Calculated properties

SnPb7S2Se4Te2 in I4/mmm; HSE06 hybrid DFT (remark: doubtful: it includes the strain energy of another functional's geometry); formation energy referenced to the P4/mmm phases of Sn4SSe2Te and Pb4SSe2Te: 7.556 meV atom⁻¹
Sn3PbSSe2Te in I4/mmm; HSE06 hybrid DFT (remark: doubtful: it includes the strain energy of another functional's geometry); formation energy referenced to the P4/mmm phases of Sn4SSe2Te and Pb4SSe2Te: 1.607 meV atom⁻¹